Simulation summary

transition-state theory on ωB97M-V//r2SCAN+rVV10 gives the reaction Mo(CO)5* + H2 → Mo(CO)4(H2)* + CO on Mo(CO)₆-treated amorphous SiO₂ (4.1 OH/nm², Mo(CO)₅ adsorbed, CO released) (1.45 nm² cell, gas at 10 Pa) (remark: not checked against measurements; a higher saddle may lie on the way; an unconfirmed saddle; from a constrained structure, not a true saddle; one patch of a glass that a learned potential made; the slab has a lower form) a log₁₀ of the net reaction rate per surface site (s⁻¹) at 150 °C, side reactions ignored of -8.1, a log₁₀ of the net reaction rate per surface site (s⁻¹) at 250 °C, side reactions ignored of -5.8, a log₁₀ of the net reaction rate per surface site (s⁻¹) at 350 °C, side reactions ignored of -4.3 and a log₁₀ of the net reaction rate per surface site (s⁻¹) at 450 °C, side reactions ignored of -3.1. transition-state theory on rev-vdW-DF2//r2SCAN+rVV10 gives the reaction [C7H5O2]* + MoO2Cl2 → Cl* + [C7H5O2]MoO2Cl at a full inhibitor layer of benzoic acid (bound by PhCOOH + NH2* → C7H5O2* + NH3; 4.3 per nm²), less one molecule per cell, on NH₂/NH-terminated amorphous Si₃N₄ (4.3 NH₂/nm², 4.3 NH/nm²) (1.16 nm² cell, gas at 10 Pa) (remark: not checked against measurements; from a constrained structure, not a true saddle; its edge-sharing tetrahedra may be unusually reactive; one patch of a glass that a learned potential made; the slab has a lower form; the true top may be higher; with estimated vibrations) a log₁₀ of the net reaction rate per surface site (s⁻¹) at 250 °C, side reactions ignored of -10.2, a log₁₀ of the net reaction rate per surface site (s⁻¹) at 400 °C, side reactions ignored of -8.0 and a log₁₀ of the net reaction rate per surface site (s⁻¹) at 550 °C, side reactions ignored of -6.6. transition-state theory on rev-vdW-DF2//r2SCAN+rVV10 predicts that the reaction Hf(NMe2)4 → Hf(NMe2)3* + NMe2* (Hf(NMe2)4 = tetrakis(dimethylamido)hafnium) at a full inhibitor layer of isopropanol (bound by iPrOH → C3H7O* + ½ H2; 4.0 per nm²), less one molecule per cell, on clean W(110) (1.48 nm² cell, gas at 10 Pa) (remark: not checked against measurements; a product has no bond to the surface, and might desorb; includes a rearrangement of the surface; the inhibitors move aside, over an unknown barrier; with estimated vibrations) has a log₁₀ of the net reaction rate per surface site (s⁻¹) at 150 °C, side reactions ignored of -21.6, a log₁₀ of the net reaction rate per surface site (s⁻¹) at 250 °C, side reactions ignored of -18.8 and a log₁₀ of the net reaction rate per surface site (s⁻¹) at 350 °C, side reactions ignored of -16.9. transition-state theory on rev-vdW-DF2//r2SCAN+rVV10 gives the reaction [C6H6N]* + Ru(tmm)(CO)3 → [C6H6N]Ru(tmm)(CO)2* + CO (Ru(tmm)(CO)3 = tricarbonyl(trimethylenemethane)ruthenium) at a full inhibitor layer of aniline (bound by aniline + OH* → C6H6N* + H2O; 4.2 per nm²) on amorphous HfO2 with 6.7 OH per nm² (1.19 nm² cell, gas at 10 Pa) (remark: not checked against measurements; from a constrained structure, not a true saddle; one patch of a glass that a learned potential made; the final products' energy is unknown; with estimated vibrations) a log₁₀ of the net reaction rate per surface site (s⁻¹) at 150 °C, side reactions ignored of -48.3, a log₁₀ of the net reaction rate per surface site (s⁻¹) at 250 °C, side reactions ignored of -39.1 and a log₁₀ of the net reaction rate per surface site (s⁻¹) at 350 °C, side reactions ignored of -32.9.